Computed values

ScSeF [#129] | PET-MAD-S 1.6 (machine-learned potential) | softest optical mode frequency at q = 0 (negative if unstable): 97.02 1/cm | lattice thermal conductivity at 300 K, averaged over x, y and z: 2.688 W m⁻¹ K⁻¹ | κL perpendicular to c at 300 K: 3.259 W m⁻¹ K⁻¹ | c-axis κ_lat at 300 K: 1.546 W m⁻¹ K⁻¹ | isotropic average of the lattice thermal conductivity tensor at 300 K in the absence of isotopic disorder: 2.703 W m⁻¹ K⁻¹
TiNbMo₂O₆ [#146] | DFT (PBEsol) (remark: doubtful) | softest optical mode frequency at q = 0 (negative if unstable): 87.76 1/cm
Rb3CuI2 [Immm], +1.5% biaxial strain in the (001) plane | SG4 | softest optical mode frequency at q = 0 (negative if unstable): 34.40 1/cm
InGa₂Al₃P₆ [#156] | PET-OMat-S (machine-learned potential) | softest optical mode frequency at q = 0 (negative if unstable): 44.52 1/cm | lattice thermal conductivity at 300 K, averaged over x, y and z: 28.77 W m⁻¹ K⁻¹ | κL perpendicular to c at 300 K: 33.86 W m⁻¹ K⁻¹ | c-axis κ_lat at 300 K: 18.59 W m⁻¹ K⁻¹ | isotropic average of the lattice thermal conductivity tensor at 300 K in the absence of isotopic disorder: 29.13 W m⁻¹ K⁻¹
SrZnGaGe₂ [#119] | PET-MAD-S 1.6 (machine-learned potential) (remark: doubtful: it relaxed to a cell whose proportions differ from the given one's by over 8%) | softest optical mode frequency at q = 0 (negative if unstable): 32.94 1/cm
Zr₈CuRuRh₂ [#139] | DFT (PBEsol) | softest optical mode frequency at q = 0 (negative if unstable): 72.54 1/cm
Ga₂SiTe [#122] | PET-OMAD-S+D3(BJ) (machine-learned potential) | softest optical mode frequency at q = 0 (negative if unstable): 58.66 1/cm | lattice thermal conductivity at 300 K, averaged over x, y and z: 9.162 W m⁻¹ K⁻¹ | κL perpendicular to c at 300 K: 9.486 W m⁻¹ K⁻¹ | c-axis κ_lat at 300 K: 8.516 W m⁻¹ K⁻¹ | isotropic average of the lattice thermal conductivity tensor at 300 K in the absence of isotopic disorder: 9.441 W m⁻¹ K⁻¹
TiNbMoCu [#216], +1% biaxial strain in the (001) plane, other dimensions held | PET-MAD-S 1.6 (machine-learned potential) | softest optical mode frequency at q = 0 (negative if unstable): 163.0 1/cm
InGaAl₂N₄ [#12] | PBE0 | softest optical mode frequency at q = 0 (negative if unstable): 148.2 1/cm
Ga₃AlAsSb₃ [#25] | DFT (r2SCAN) | softest optical mode frequency at q = 0 (negative if unstable): 57.82 1/cm | lattice thermal conductivity at 300 K, averaged over x, y and z: 25.43 W m⁻¹ K⁻¹ | isotropic average of the lattice thermal conductivity tensor at 300 K in the absence of isotopic disorder: 25.86 W m⁻¹ K⁻¹
Cu₂HgSiS₄ [#7], +3% shear strain between [001] and [010] | DFT (r2SCAN) | softest optical mode frequency at q = 0 (negative if unstable): 38.40 1/cm
ZnGa7 [Fm-3m] | HSE12 | softest optical mode frequency at q = 0 (negative if unstable): 31.07 1/cm